DFT results

With Boltzmann transport at a constant relaxation time (r²SCAN's bands fitted to HSE06's, with spin-orbit coupling), we obtain for CuH (P63mc) a conductivity mass for p-type doping of 10²¹ cm⁻³ at 600 K of 0.49 m₀, a S (p-type, 10²¹ cm⁻³, 600 K, constant τ) of 104 μV/K, a thermoelectric power factor (PF) anisotropy ratio, best/worst axis, with electron doping optimized for the best axis (T = 600 K) of 9.6, a ratio of the maximum p-type power factor along the best axis to the worst-axis power factor at the same carrier concentration and 600 K of 1.7, a N_v*K* at 600 K for an electron density of 10²¹ cm⁻³ of 4.3 and a complexity factor N_v*K* for p-type doping of 10²¹ carriers/cm³ at 600 K of 7.7.